[transition-state theory on r2SCAN+rVV10] hydroxylated monoclinic HfO2(-111), with 2.3 terminal OH and 2.3 bridging OH per nm², reaction Ru(tmm)(CO)3 → RuC7H6O3* (in which the surface's O-H bond parts; Ru(tmm)(CO)3 = tricarbonyl(trimethylenemethane)ruthenium) at a full inhibitor layer of (dimethylamino)trimethylsilane (bound by SiMe3(NMe2) + H* → SiC3H9* + C2H7N; 3.1 per nm²), 1.31 nm² cell, gas at 10 Pa (remark: not checked against measurements; a higher saddle may lie on the way; with estimated vibrations): Arrhenius activation energy at 250 °C, relative to the adsorbed state = 3.42 eV, log10 of the prefactor of the reaction from the adsorbed state in s⁻¹ at 250 °C = 11.4, lg(k/s⁻¹) for the reaction starting from the adsorbed state, 250 °C = -21.5, log10 of the forward turnover frequency in s⁻¹ at 250 °C, neglecting the reverse reaction = -31.8